Calculated properties

* magnesium oxide (MgO), nitrogen atom occupying an oxygen lattice site next to a sodium atom occupying a magnesium lattice site, global-minimum configuration found for each charge state: DFT-r2SCAN (remark: the supercell may bias an open shell's anisotropy; not checked against measurements) lowest (most negative or least positive) strain derivative of the formation energy among defect orientations, (001) biaxial tension, charge state -1, Fermi level at the valence band maximum -126 meV/%, maximum dE_f/dε over defect orientations for biaxial tensile strain in the (001) plane, q = -1, EF at the VBM -116 meV/%, dE_f/dε for uniaxial stress ∥ [110] (ε > 0 in tension, q = -1, EF = E_VBM, min. over orientations) -60 meV/%, upper limit over orientations of the formation energy vs. tensile strain slope, uniaxial stress along [110], charge -1, Fermi energy at the valence band edge -55 meV/%
* beta-Si3N4 (P63/m), Mg on Si's site next to interstitial H, in its lowest form at each charge: DD-r2SCAN (remark: the supercell may bias an open shell's anisotropy; not checked against measurements) biaxial strain coefficient of the formation energy, (001) plane, tensile strain positive, charge state q = 0 -307 meV/%, rate of change of the formation energy with uniaxial-stress tensile strain along [100], q = 0, lowest value over orientations -163 meV/%, rate of change of the formation energy with uniaxial-stress tensile strain along [100], q = 0, highest value over orientations -41 meV/%